[HSE06 on r2SCAN geometries] amorphous InGaZnO4, O atom (bonded to 2 In and 1 Ga at 1.85 to 2.13 Å), defect-free, quenched sample 7 (remark: such values missed their lab check; a learned potential made the glass): ¹⁷O quadrupole coupling constant (C_Q) = 5.49 MHz